First-principles data

compound & space group & method & remark & formation energy from the elements [eV/atom] & observed \\
\hline
Ge3Mn2Pd2SiSr2 & C2, monoclinic & r²SCAN & - & -0.63 & - \\
BeAl2SiN4 & I-42m & PET-OMAD-S (machine-learned potential) & - & -1.39 & - \\
AgAsNa2Te4 & I-4, tetragonal & rev-vdW-DF2 & - & -0.26 & - \\
Mg4NiCu intermetallic & I422, tetragonal & DFT-LDA & - & -0.14 & - \\
titanium oxide (TiO) & P-6m2, hexagonal & vdW-DF2 & - & -2.71 & TiO (phase not stated): formation enthalpy = -519.7 kJ/mol, or -2.693 eV/atom (298 K) \\
Cd4Al3GaAs4O4 & P1 & r2SCAN+D3(BJ)-ATM & doubtful: it includes the strain energy of another functional's geometry & -1.03 & - \\
CaGe3S4 & Pm, monoclinic & DFT-LDA & - & -0.84 & - \\
CGe2Si2 & Imm2, orthorhombic & PET-OMAD-S (machine-learned potential) & - & 0.32 & - \\
gallium niobium oxide (GaNbO4) & F-43m, cubic & r²SCAN & - & -2.49 & - \\
hafnium niobium arsenide (HfNbAs) & P4/nmm, tetragonal & MS-PBEl & doubtful: it includes the strain energy of another functional's geometry & -0.76 & - \\
ZrAuCu intermetallic & I4mm, tetragonal & r²SCAN & - & -0.39 & - \\
silver mercury indium telluride (Ag3Hg2In3Te8) & P-4, tetragonal & AM05 & doubtful: it includes the strain energy of another functional's geometry & -0.19 & - \\